Q: What does r²SCAN molecular dynamics give for the recoil ejection of HfF from the surface of fluorinated monoclinic HfO₂(001) (7.6 bridging fluorine atoms per square nanometre), modified by replacement of O with 2 fluorine atoms, 0.9 per square nanometre (E_kick = 27.05 eV away from the surface along its normal, on HfF as a whole incl. bridging ligands, single run, 5 Hf-O, 1 Hf-F and 1 F-Hf anchoring bonds, Hf 2.23 Å below the topmost atom, 1.06 nm² cell, 0 K, fragment tracked as kicked atoms with attached ligands, dissociated ones removed)?
A: The magnetic moment within the departing fragment's atomic spheres at 10.11 fs is 0.00 μ_B, the magnetic moment within the departing fragment's atomic spheres at 21.42 fs is 0.00 μ_B, the magnetic moment within the departing fragment's atomic spheres at 33.62 fs is 0.00 μ_B, the magnetic moment within the departing fragment's atomic spheres at 45.36 fs is 0.00 μ_B, the magnetic moment within the departing fragment's atomic spheres at 58.73 fs is 0.00 μ_B and the magnetic moment within the departing fragment's atomic spheres at 72.89 fs is 0.00 μ_B.

Task: estimate the r²SCAN molecular dynamics result for the recoil ejection of Ti from the surface of fluorinated anatase TiO2(001), with 4.7 terminal F per nm² (kick along the outward normal to the Ti atom, which has 5 Ti-O bonds to the surface and lies 1.67 Å below the highest atom, 1.28 nm² cell at 0 K, one trajectory after a recoil of 15.93 eV, the departing fragment being the kicked atoms with any ligands that hung on them, less any that have broken away).
Answer: magnetic moment within the departing fragment's atomic spheres at 6.91 fs 0.00 μ_B, magnetic moment within the departing fragment's atomic spheres at 14.71 fs 0.00 μ_B, magnetic moment within the departing fragment's atomic spheres at 22.19 fs 0.00 μ_B, magnetic moment within the departing fragment's atomic spheres at 33.7 fs 0.00 μ_B, magnetic moment within the departing fragment's atomic spheres at 48.89 fs 0.00 μ_B and magnetic moment within the departing fragment's atomic spheres at 65.46 fs 0.00 μ_B

Q: What does r²SCAN molecular dynamics give for the recoil ejection of Zr from the surface of fluorinated monoclinic ZrO2(001), with 7.5 bridging F per nm² (kick along the outward normal to the Zr atom, which has 4 Zr-O and 2 Zr-F bonds to the surface and lies 1.14 Å below the highest atom, 1.07 nm² cell at 0 K, one trajectory after a recoil of 13.94 eV, the departing fragment being the kicked atoms with any ligands that hung on them, less any that have broken away)?
A: The magnetic moment within the departing fragment's atomic spheres at 9.81 fs is 0.00 μ_B, the magnetic moment within the departing fragment's atomic spheres at 21.28 fs is 0.00 μ_B, the magnetic moment within the departing fragment's atomic spheres at 34.53 fs is 0.00 μ_B, the magnetic moment within the departing fragment's atomic spheres at 47.63 fs is 0.00 μ_B, the magnetic moment within the departing fragment's atomic spheres at 68.25 fs is 0.00 μ_B and the magnetic moment within the departing fragment's atomic spheres at 98.56 fs is 0.00 μ_B.

Task: estimate the r²SCAN molecular dynamics result for the recoil ejection of AlF from the surface of α-Al₂O₃(0001) (initially bare) modified by replacing O with 2 F, 7.3 nm⁻² (outward normal recoil of the entire AlF group, E = 8.51 eV (1 Al-O + 2 Al-F bonds to the substrate, Al depth 0.88 Å from the topmost atom), 1.37 nm² lateral cell, 0 K, 1 trajectory, ejected fragment = kicked atoms + ligands carried along − any that split off).
Answer: magnetic moment within the departing fragment's atomic spheres at 155.91 fs 0.00 μ_B and magnetic moment within the departing fragment's atomic spheres at 251.57 fs 0.00 μ_B

Q: What does r²SCAN molecular dynamics give for the recoil ejection of HF from the surface of 4.9 nm⁻² single-silanol α-cristobalite SiO₂(101) modified by 3.7 nm⁻² HF (kick along the outward normal to the group HF as a whole, which has no covalent bonds to the surface and whose F lies 0.45 Å below the highest atom, 1.63 nm² cell at 0 K, one trajectory after a recoil of 1.359 eV, the departing fragment being the kicked atoms with any ligands that hung on them, less any that have broken away) (remark: may be off, as the trajectory didn't conserve energy well)?
A: The magnetic moment within the departing fragment's atomic spheres at 130.3 fs is 0.00 μ_B, the magnetic moment within the departing fragment's atomic spheres at 164.8 fs is 0.00 μ_B, the magnetic moment within the departing fragment's atomic spheres at 205.3 fs is 0.00 μ_B and the magnetic moment within the departing fragment's atomic spheres at 328.3 fs is 0.00 μ_B.

Task: estimate the r²SCAN molecular dynamics result for the recoil ejection of MgF from the surface of F-modified MgO(100) (O → 2 F, 8.5 per nm²), initially bare (kick along the outward normal to the group MgF as a whole with ligands that it shared with its neighbours, which has 3 Mg-F, 1 Mg-O and 1 F-Mg bonds to the surface and whose Mg is outermost, 1.41 nm² cell at 0 K, one trajectory after a recoil of 9.7 eV, the departing fragment being the kicked atoms with any ligands that hung on them, less any that have broken away).
Answer: magnetic moment within the departing fragment's atomic spheres at 99.52 fs 0.00 μ_B

Q: What does r²SCAN molecular dynamics give for the recoil ejection of CuN from the surface of initially bare Cu(111), then modified (added N: 4.6 per nm²) (kick along the outward normal to the group CuN as a whole with ligands that it shared with its neighbours, which has 8 Cu-Cu, 1 Cu-N and 3 N-Cu bonds to the surface and whose Cu lies 0.27 Å below the highest atom, 0.66 nm² cell at 0 K, one trajectory after a recoil of 8.228 eV, the departing fragment being the kicked atoms with any ligands that hung on them, less any that have broken away)?
A: The magnetic moment within the departing fragment's atomic spheres at 148.95 fs is 0.10 μ_B, the magnetic moment within the departing fragment's atomic spheres at 174.22 fs is 0.36 μ_B and the magnetic moment within the departing fragment's atomic spheres at 177.02 fs is 0.36 μ_B.